Formula  Theory  Remark  Result
Fd-3m YRh2(111)/P-6m2 InSe(0001) interface  r2SCAN+rVV10 with HSE06 band edges  this method failed a lab check: a barrier's change between two metals on one substrate  electron barrier 0.55 eV; hole barrier 0.55 eV
MgS0.9375Se0.0625/Al0.4375Ga0.5625As on Ge(110)  HSE06+SOC  this method failed a lab check: barrier for electrons  electron barrier from the first layer into the second -0.014 eV
P63/mmc Ta4AlC3(0001) on F-43m CuI(111)A  r2SCAN+rVV10 with HSE06 band edges  this method failed a lab check: a barrier's change between two metals on one substrate  electron barrier 1.10 eV; hole barrier 1.45 eV
Fm-3m Tl2PtCl6(110)/Pn-3m SiC2N4(110) junction  r2SCAN+rVV10  -  work of separation 0.25 J/m²; shortest distance across 2.14 Å; interface dipole 0.59 eV